formula; symmetry; case; theory; remark; result
ordered GeS0.4Se0.2Te0.4; P1; neutral Ge-on-Se antisite, 50-atom cell; DFT (r2SCAN); -; calculated energy of the lowest unoccupied state relative to the highest occupied state 0.000 eV
Y2Co2Ga; Cmmm; -; DFT (r2SCAN); doubtful; bulk elastic modulus 79 GPa
La2 N4 W1; Fddd; -; hybrid DFT (HSE06); -; "a-axis length 6.751 Å; unit-cell parameter b 10.67 Å; c-axis lattice parameter 13.17 Å; crystallographic density Dx 7.251 g/cc; average distance from each atom to its closest neighbor 2.038 Å; shortest interatomic distance 1.861 Å"
Co1 Mn1 Ni2 Pt2; P2/m; (001) face, 19.0 Å film; BEEF-vdW; -; calculated band gap Eg 0.00 eV